Computed values

gas-phase reaction ReCp(CO)2(thf) → ReCp(CO)2 + THF, thf: tetrahydrofuran by a collision-limit estimate on PBE0-D3(BJ) (remark: not checked against measurements) → log10(k∞,max/s⁻¹) at 200 °C 5.4, log10(k∞,max/s⁻¹) at 300 °C 7.8, log10(k∞,max/s⁻¹) at 400 °C 9.5
Si0.5Ge0.5(100)-(2×1), with one H on each dimer atom, then modified (added HF: 0.8 per nm²), recoil ejection of GeH2 from the surface, kick along the outward normal to the group GeH2 as a whole, which has 1 Ge-Si and 1 Ge-Ge bonds to the surface and whose Ge lies 1.38 Å below the highest atom, 1.22 nm² cell at 0 K by r²SCAN+rVV10 on r²SCAN geometries (remark: not checked against measurements) → energy to remove a neutral GeH2 fragment to infinity without any relaxation 4.52 eV
amorphous In-Ga-Zn oxide (In:Ga:Zn = 2:1:2), In atom (bonded to 5 O; 2.51 Å from the defect) at an O vacancy holding two H (charge +2; as one H on metal and a hydroxyl; the missing O was bonded to 2 In and 2 Zn; nearest metals In at 2.2 Å, In at 2.6 Å, Zn at 2.7 Å, Zn at 3.0 Å and In at 3.8 Å) by r2SCAN (remark: not checked against measurements; a learned potential made the glass; the structure isn't a minimum in HSE06; without the cell's charged background, about 0.2 eV higher per unit of positive charge; with the core hole its sign may differ) → initial-state In 1s core-level binding energy shift relative to the In average in the defect-free film -0.12 eV, initial-state chemical shift of the In 1s XPS binding energy from the same atom's defect-free value 0.06 eV
the gas-phase dissociative ionization e⁻ + MoO2I2 → MoOI2⁺ + O + 2 e⁻ by B2GP-PLYP-D3(BJ)//ωB97X-D3(BJ) (remark: not checked against measurements) → thermochemical reaction threshold ΔE(0 K) 14.70 eV
GaAs (gallium(III) arsenide) (space group No. 216), ordered Sb-for-As substitution (1 per 4 As sites), neutral Ga4As3Sb cell of symmetry P-43m, in shear on (111) along [11-2], other stresses relaxed by r2SCAN → Cauchy shear stress τ under 42% shear deformation 5.24 GPa
magnesium and hafnium co-doped zinc blende AlN, 25 at.% Mg and 25 at.% Hf on the cation sublattice, stress-free, one quasi-random Al24Mg12Hf12N48 cell by r2SCAN (remark: not checked against measurements) → cell length a 4.596 Å
gas-phase dissociative ionization e⁻ + GeMeBr3 → GeMeBr2⁺ + Br + 2 e⁻ by PBE0-D3(BJ)//ωB97X-D3(BJ) (remark: not checked against measurements) → thermochemical reaction threshold ΔE(0 K) 10.81 eV
fluorite calcium fluoride, migration of the H interstitial, path: the lowest for long-range travel, charge -1 by HSE06 (remark: not checked against measurements) → activation barrier for hopping 0.54 eV
the aqueous conversion of [CoCl5(OH)]³⁻ (octahedral, singlet) to [CoCl5(OH)]³⁻ (octahedral, quintet) by ωB97M-V/SMD//B3LYP-D4 with 12 explicit outer waters and a learned potential's vibrations (remark: not checked against measurements; unsure by about 10 kJ/mol; a closed shell was kept, though an open one is lower; a species often fell apart among outer waters) → standard Gibbs free energy change at 25 °C 19.0 kJ/mol
TiSi (titanium monosilicide) (space group No. 62), N bound to the Ti vacancy, N next to 2 Si and 3 Ti by PBEsol on rescaled r²SCAN geometries (remark: not checked against measurements) → binding energy E_b between the vacancy and the N interstitial (zero-point vibrations omitted, positive if binding is favourable) 0.62 eV, energy released when the vacancy captures an interstitial N atom (positive if exothermic, with r²SCAN zero-point correction) 0.62 eV
amorphous Si3N4 surface with 4.3 NH2 nm⁻² and 4.3 NH nm⁻², butanoic acid adsorbed, 1.16 nm² cell, gas at 10 Pa by transition-state theory on rev-vdW-DF2//r²SCAN+rVV10 (remark: not checked against measurements; one patch of a glass that a learned potential made; the slab has a lower form) → log10 of the equilibrium fractional coverage by the intact molecule at 250 °C, ignoring reactions -4.6
CNH2(ads) → CNH(ads) + H(ads) on HfN(100) with mixed Hf/N termination by rev-vdW-DF2 (remark: not checked against measurements; the program warned about an electronic state) → reaction energy E_rxn, non-interacting separate adsorbates -0.85 eV
gas-phase fragmentation of the SnH(NH2)⁻ anion to Sn(NH2)⁻ and atomic hydrogen by ωB97M-V//ωB97X-D3(BJ) (remark: not checked against measurements) → dissociation energy (T = 0 K) 2.67 eV
Si(111):Cl (1 Cl per top Si), etch step (*Si)3SiCl + HF(g) → (*Si)3SiF + HCl(g) (HF replacing Cl), 1.15 nm² cell by HSE06-D3(BJ)//r²SCAN+rVV10 with a CCSD(T) cluster correction (remark: not checked against measurements) → energy of adsorption before reaction (negative = favourable) -0.12 eV, ΔE (separated reactants → separated products) -0.12 eV, final-state energy relative to the separated reactants (products still adsorbed) -0.32 eV, E_des of the gaseous product 0.20 eV
Si–C cleavage reaction of Si(OH)2F-CH2SiH3 (a cluster modeling SiC or SiCO) with HF in water, 3 further explicit waters, etchant at 1 mol/L, a second alternative to the lowest path found, associative path by PBE0-D3(BJ)/SMD//B3LYP-D4 (remark: this method missed its lab check) → ΔG‡(25 °C, largest rise from reactants or any earlier minimum) 154.2 kJ/mol
interstitial H in amorphous InGaZnO4 (cooled at 270 K/ps), charge +1, as a hydroxyl whose O is bonded to Zn at 2.08 Å, In at 2.22 Å, In at 2.25 Å, with the next O 2.07 Å from H by r2SCAN (remark: a learned potential made the glass; this method's wavenumbers just missed their lab check) → harmonic O-H stretching frequency 3620 cm⁻¹, d_O-H 0.971 Å, Bader net charge on hydrogen 0.60 e
amorphous 4:1:1 indium-gallium-zinc oxide, O atom (bonded to 3 In and 1 Zn; 3.51 Å from the defect) at interstitial H (charge +1; as a hydroxyl; nearest metals Zn at 2.2 Å, Zn at 2.3 Å, In at 2.7 Å, In at 2.7 Å and In at 2.8 Å) by r2SCAN (remark: not checked against measurements; a learned potential made the glass; includes a lasting rearrangement of the glass; without the cell's charged background, about 0.2 eV higher per unit of positive charge; with the core hole its sign may differ) → initial-state O 1s core-level binding energy shift relative to the O average in the defect-free film 0.09 eV, initial-state chemical shift of the O 1s XPS binding energy from the same atom's defect-free value 0.19 eV
amorphous 2:1:1 indium-gallium-zinc oxide, O atom (bonded to 2 In, 1 Ga and 1 Zn; 2.50 Å from the defect) at interstitial H (charge -1; as H on metal; nearest metals Ga at 1.9 Å, In at 2.0 Å, Zn at 2.5 Å, In at 3.0 Å and In at 3.1 Å) by HSE06 on r²SCAN geometries (remark: such values missed their lab check; a learned potential made the glass; usually not the lowest form at this charge) → nuclear quadrupole coupling constant C_Q of ¹⁷O 1.76 MHz
amorphous SiO2 with 4.1×10¹⁴ OH/cm², MoO2Cl2 adsorbed on a full inhibitor layer of butanoic acid (bound by nPrCOOH + OH* → C4H7O2* + H2O; 3.4 per nm²), less one molecule per cell,, 1.45 nm² cell by transition-state theory on ωB97M-V//r²SCAN+rVV10 (remark: not checked against measurements; one patch of a glass that a learned potential made; the slab has a lower form; with estimated vibrations) → Arrhenius activation energy for molecular desorption (400 °C) 0.78 eV, log10 k_des (k_des in s⁻¹) for desorption of the intact molecule at 250 °C 10.5, log10 k_des (k_des in s⁻¹) for desorption of the intact molecule at 400 °C 12.2, log10 k_des (k_des in s⁻¹) for desorption of the intact molecule at 550 °C 13.2
free pair of neutral bromine atoms, lowest electronic state found, relative to the separate atoms by scalar-relativistic Hartree-Fock (remark: not checked against measurements) → interaction energy at a separation of 2.2 Å -0.604 eV
one Ni atom on free-standing monolayer 1H-WS2 with two S vacancies, one in each face and as close as they can be by rev-vdW-DF2 on r²SCAN+rVV10 geometries (remark: the same calculation in r2SCAN+rVV10 missed its lab check) → binding energy at the most stable site, relative to the free atom (positive = bound) 4.17 eV, E_TS (through-sheet penetration, free atom = 0) -1.45 eV, energy at the most stable site relative to an adatom on the pristine sheet -1.01 eV, transition-state energy for passing through the sheet, relative to an adatom on the pristine sheet 1.71 eV
Cu (copper) (space group No. 225), randomly located carbon interstitial defects (C_i), 12.0 per 100 lattice sites, atoms at rest, averaged over directions by LDA + Kubo-Greenwood on PBEsol geometries (remark: not checked against measurements) → residual resistivity ρ_0 96.1 μΩ cm, concentration-normalised residual resistivity of the defects 8.0 μΩ cm per % of sites
Zr adatom on a free-standing 1T-HfS2 monolayer with a nearest-neighbour S divacancy across the layer, one vacancy in the top and one in the bottom face by RPBE on r²SCAN+rVV10 geometries (remark: the same calculation in r2SCAN+rVV10 missed its lab check; includes a lasting relaxation of the sheet) → E_TS (through-sheet penetration, free atom = 0) -3.43 eV, transition-state energy for passing through the sheet, relative to an adatom on the pristine sheet 1.19 eV
an isolated pair of neutral H and Pd atoms, lowest electronic state found, spin-unrestricted by scalar-relativistic r²SCAN → N↑ − N↓ at 0.05 Å separation 1, N↑ − N↓ at 0.07 Å separation 1, N↑ − N↓ at 0.1 Å separation 1, N↑ − N↓ at 0.125 Å separation 1, N↑ − N↓ at 0.15 Å separation 1, N↑ − N↓ at 0.2 Å separation 1
m-hafnium dioxide, N at an interstitial site (N_i), charge 0, spin 1/2, about C1 symmetry, nucleus: N with 1 O at 1.39 Å and 3 Hf at 2.19 to 2.77 Å, part of the defect and with the most spin by PBEsol on HSE06 geometries → isotropic ¹⁴N hfcc 16.2 MHz, ¹⁴N dipolar HFCC A_dip (A∥ = A_iso + 2A_dip) 33.5 MHz, quadrupolar coupling constant C_Q for nitrogen-14 -5.68 MHz, site spin magnetisation (Voronoi-cell integration) 0.635 electrons
intermediate in the aqueous cleavage of the Ge-H bond of GeH(SiH3)F-H (a cluster model of SiGe) by F⁻, 3 further explicit waters, etchant at 1 mol/L, associative path; at this point: adduct by B3LYP-D4/C-PCM → Ge–H(leaving group) distance 1.535 Å, new-bond length d(Ge–O) 1.995 Å, ∠(new ligand–central atom–leaving group) 94 deg
a single Ru adatom on Mo(110) with Si in a quarter of its top layer by PBEsol (remark: the same calculation in r2SCAN+rVV10 missed its lab check on metal adatoms; the added element's arrangement is assumed) → adatom adsorption energy, E_ads = E(slab+atom) − E(slab) − E(atom) -6.936 eV
amorphous silicon oxyfluoride (SiOF) whose F atomic fraction is 7% (represented by Si36F8O68), reaction Si-O + HCl → Si-Cl + H-O of one molecule with one Si-O bond, at one 1.59 Å bond picked as typical, with the attacked Si bonded to 1 F and 3 O, and the leaving O to 2 Si at an angle of 153° to the bond by PBE0-D3(BJ) on r²SCAN+rVV10 geometries (remark: not checked against measurements; the glass is a bond-switching model) → reactant complex energy with respect to the isolated molecule and the empty glass -0.25 eV
single Ti atom on free-standing monolayer 1H-WS2 with a V_WS3 vacancy complex (one W and three neighbouring S, cut from the upper face) by r²SCAN+rVV10 (remark: this method missed its lab check) → binding energy at the most stable site, relative to the free atom (positive = bound) 7.04 eV, E_TS (through-sheet penetration, free atom = 0) -6.93 eV, energy change on moving one Ti atom from the bulk to its most stable site -2.17 eV, transition-state energy for passing through the sheet, relative to bulk Ti -2.05 eV, energy at the most stable site relative to an adatom on the pristine sheet -5.17 eV, transition-state energy for passing through the sheet, relative to an adatom on the pristine sheet -5.05 eV
amorphous In-Ga-Zn oxide (In:Ga:Zn = 5:1:6), O atom (of a hydroxyl; neighbours Zn at 2.03 Å (which has 4 O), In at 2.16 Å (5 O); H at 1.018 Å; 1.02 Å from the defect) at interstitial H (charge -1; as a hydroxyl; nearest metals Zn at 2.3 Å, In at 2.6 Å, In at 2.8 Å, Zn at 2.9 Å and In at 2.9 Å) by LAK on r²SCAN geometries (remark: such values missed their lab check; a learned potential made the glass; it may ionize in a larger cell; metals trap two of the electrons, and in HSE06 such forms are almost never as stable as charge +1) → nuclear quadrupole coupling constant C_Q of ¹⁷O -3.11 MHz, electric-field-gradient (EFG) asymmetry η 0.38
amorphous 3:1:2 indium-gallium-zinc oxide, O atom (bonded to 3 In; 2.73 Å from the defect) at interstitial H (charge -1; as a hydroxyl; nearest metals Zn at 2.3 Å, In at 2.4 Å, In at 2.7 Å, In at 2.8 Å and In at 3.0 Å) by LAK on r²SCAN geometries (remark: such values missed their lab check; a learned potential made the glass; metals trap two of the electrons, and in HSE06 such forms are almost never as stable as charge +1; includes a lasting rearrangement of the glass) → nuclear quadrupole coupling constant C_Q of ¹⁷O 4.54 MHz
insertion InF3(g) + SiH2(g) → In(SiH2F)F2(g) by ωB97X-D3(BJ) → Hirshfeld (stockholder) charge of indium in the product 0.69 e, Hirshfeld (stockholder) charge of silicon in the product 0.34 e